Compound; Space group; Method; Theoretical Eg,dir − Eg (G0W0, no excitonic effects) [eV]
Sr2La2O5; Cmce; G0W0 from r2SCAN; 0.00
YAsO3; P2_1/m; G0W0 from r2SCAN; 0.09
Zn3SeS2; Cc; G0W0 from r2SCAN; 0.00
NaInSi2O6 clinopyroxene; -; G0W0 from r2SCAN; 0.14
CsAlO2; Fd-3m; G0W0 from r2SCAN; 0.01
Ba2SrWO6; C2/m; G0W0 from r2SCAN; 0.13
β-Mg2Si; -; G0W0 from r2SCAN; 1.90
Ca4Ta2O9; P-3c1; G0W0 from r2SCAN; 0.00
Na3Ag3W2O6F6; R-3; G0W0 from r2SCAN; 0.27
ZnBe2Se3; Cc; G0W0 from r2SCAN; 0.27
double perovskite Ba2MgWO6; -; G0W0 from r2SCAN; 0.06
Ca3BN3; P4/mmm; G0W0 from r2SCAN; 0.01
Hf2N2S; P-3m1; G0W0 from r2SCAN; 1.14
perovskite CaZrS3; Pnma; G0W0 from r2SCAN; 0.00
BaSeO3; P2_1/m; G0W0 from r2SCAN; 0.00
Ba3AsP2; P-62m; G0W0 from r2SCAN; 0.05
Sr2VO4Cl; Pbcm; G0W0 from r2SCAN; 0.00
SbPO2F6; P-1; G0W0 from r2SCAN; 0.04
rutile TiO2; P42/mnm; G0W0 from r2SCAN; 0.03
SnGe4O9; C2; G0W0 from r2SCAN; 0.11
Sr2MgTeO6; C2/m; G0W0 from r2SCAN; 0.00
Ba3Si6O9N4; P3; G0W0 from r2SCAN; 0.30
AuAsO4; C2/c; G0W0 from r2SCAN; 0.05
β-GaSe; -; G0W0 from r2SCAN; 0.00